Calculated properties

compound & symmetry & case & theory & remark & result & experiment \\
\hline
NaBiTe2 & R3m & (11-20) surface, 5.2 Å film & r2SCAN meta-GGA & - & electron affinity 4.3 eV & - \\
KNa$_{2}$AuO (potassium sodium gold oxide) & No. 123 & - & DFT (PBE) & doubtful: the cell and its end members may not have kept one structure & energy of mixing from K3AuO and Na3AuO in the Pm-3m structure 35.81 meV/atom & - \\
molybdenum(IV) sulfide (MoS$_{2}$) & - & substitutional chlorine impurity at the sulfur site in a sheet, 7.14% Cl doping & HSEsol & - & calculated widest gap near the Fermi level 1.510 eV; calculated gap between filled and empty levels 0.000 eV; net spin moment of the cell 1 μB; largest spin moment on one atom 0.360 μB & - \\
RhNiAs & P4/nmm & (100) surface, 5.3 Å film & DFT (PBEsol) & - & work function 4.9 eV & - \\
NbWSSe$_{3}$ & No. 156 & substitutional arsenic impurity at the sulfur site, 1-in-4 replacement & PBE+D3(BJ) & - & lattice constant a 3.327 Å; lattice constant c 12.41 Å; mean distance from the doped site to its 3 nearest neighbours 2.553 Å; change in volume per atom 0.004 % & - \\
rutile-type iridium dioxide & - & (1 0 0) surface, 4.5 Å thick layer & DFT-LDA & - & surface energy 2.6 J/m² & - \\
BiYO$_{2}$Te & No. 107 & (1 0 0) surface, 7.8 Å thick layer & DFT-LDA & - & surface energy 0.9 J/m² & - \\
sodium telluride (Na$_{2}$Te) & No. 62 & substitutional arsenic impurity at the tellurium site, 1-in-8 replacement & DFT (PBE) & - & substitution energy 2.4 eV & - \\
YTaSi2 & Pmc21 & (010) surface, 15.9 Å film & DFT (PBE) & doubtful: it includes the strain energy of another functional's geometry & surface energy 1.5 J/m² & - \\
V$_{2}$STe$_{2}$ & No. 187 & (11-20) surface, 7.5 Å thick layer & DFT (PBEsol) & - & density of states within about 0.2 eV of the Fermi level 0.526 states/eV per atom; spin polarisation near the Fermi level -13.60 %; largest spin moment on one atom 0.904 μB & - \\
TiCrSi$_{2}$ (titanium chromium silicide) & No. 44 & - & DFT (PBEsol) & - & density of states within about 0.2 eV of the Fermi level 0.527 states/eV per atom; mean Fermi velocity 3.331 10⁵ m/s; shear modulus (Hill average) 83.47 GPa; Young's modulus (Hill average) 215.6 GPa; Poisson's ratio (Hill average) 0.292; longitudinal speed of sound in a polycrystal 7.597 km/s & - \\
RuIr intermetallic & No. 59 & (0 0 1) surface, 19.0 Å thick layer & rev-vdW-DF2 & doubtful: it includes the strain energy of another functional's geometry & surface energy 4.1 J/m² & - \\
Na$_{2}$FeCdAs$_{2}$ (sodium iron cadmium arsenide) & No. 115 & - & DFT (PBE) & - & magnetic moment 0.6 μB per atom & - \\
Zn$_{6}$S$_{4}$SeTe & No. 156 & neutral sulfur self-interstitial, 36-atom simulation cell, with respect to the elemental phases & DFT (PBEsol) & - & formation energy 1.6 eV & - \\
ordered W$_{0.5}$Mo$_{0.5}$Si$_{2}$ & No. 59 & (0 1 0) surface, 11.8 Å thick layer & DFT (PBE) & - & work function 4.5 eV & - \\
Ge$_{2}$N$_{2}$O & No. 36 & - & DFT (PBEsol) & - & calculated band gap 2.5 eV & - \\
Zr$_{4}$Al$_{2}$CN & No. 164 & - & DFT-LDA & - & density of states within about 0.4 eV of the Fermi level 0.374 states/eV per atom & - \\
Ru$_{2}$CSi & No. 4 & (1 0 0) surface, 4.4 Å thick layer & DFT (PBE) & - & density of states within about 0.2 eV of the Fermi level 0.386 states/eV per atom & - \\
6H-cadmium(II) iodide & No. 164 & ultrathin sheet, 2-layer & HSE06+D3(BJ) & - & calculated band gap 3.3 eV & bulk CdI2 (phase not stated): band gap 3.1 eV (bulk) \\
Ru2CoSn & Fm-3m & - & r2SCAN meta-GGA & - & magnetic moment 1.0 μB per atom & - \\
K4ZnAsP & R3m & - & DFT (PBE) & - & formation energy -0.4 eV per atom & - \\
Hf$_{2}$CO & No. 166 & (10-10) surface, 5.6 Å thick layer & r2SCAN meta-GGA & - & work function 4.0 eV & - \\
Cd2SSe & P3m1 & (11-20) surface, 8.4 Å film & DFT (PBEsol) & - & electron affinity 4.3 eV & - \\
Ga$_{4}$PN$_{3}$ & No. 215 & substitutional antimony impurity at the nitrogen site, 1-in-12 replacement & MACE-MPA-0 (machine-learned potential) & - & substitution energy 1.8 eV & - \\